Compound  Space group  Theory  DOS within ~0.2 eV of E_F [states/eV per atom]  Isotropic shear modulus μ (Hill approximation) [GPa]  VRH Young's modulus [GPa]  Elastic stiffness coefficient c11 [GPa]  Elastic stiffness coefficient c12 [GPa]  Elastic stiffness coefficient c13 [GPa]
rhombohedral Ta2V3Co  R-3m  PBEsol  1.165  89.34  236.8  333.3  157.8  170.0